Simulation summary

* Al on Ga's site with added H near the interface of amorphous SiO2 on β-Ga2O3(-201), 2.5 Å into the β-Ga2O3 from interface 1: r2SCAN (remark: one site in one model; not checked against measurements) passivation reaction energy (negative if exothermic) exchanging atoms with H2 molecules (Fermi level at mid-gap of β-Ga2O3) -0.88 eV